Simulation summary

formula, space group, system, method, calculated gap between the highest occupied and lowest unoccupied levels [eV]
tetragonal HfZrO4, "P-4m2, No. 115", "fluorine substitutional on oxygen (next to 2 Zr), 25% F substitution", PBEsol, 0.000
cubic Na3SbSe4, I-43m, -, HSE06, 1.849